Hf5N4 in R-3m was studied in DFT-HSE06, where its theoretical electronic band gap equals 0.00 eV.

stronalsite (Na2SrAl4Si4O16) was studied in DFT-HSE06, where its theoretical electronic band gap equals 6.63 eV.